Simulation summary

Compound	Space group	Case	Method	Remark	Result
gaseous Ga(iPr)2	-	name: diisopropylgallium	ωB97M-V//ωB97X-D3(BJ)	-	Ga 4p share of the orbital emptied by vertical ionization 43 %; C 2p share of the orbital emptied by vertical ionization 22 %; Ga 4s share of the orbital emptied by vertical ionization 19 %; H 1s share of the orbital emptied by vertical ionization 6 %; share of the orbital emptied by vertical ionization that lies outside the free atoms' occupied shells 6 %; root-mean-square radius of the orbital emptied by vertical ionization 2.0 Å
TaN	P$\bar{6}$m2, No. 187	ruthenium diffusing by the vacancy mechanism, N-site substitutional–vacancy pair, vacancy also on the N site	HSE06 on r2SCAN geometries	not checked against measurements; a hybrid on so coarse a k-mesh is unreliable in a metal; activation energies built on it missed their lab check	migration barrier (within the (001) plane) 4.58 eV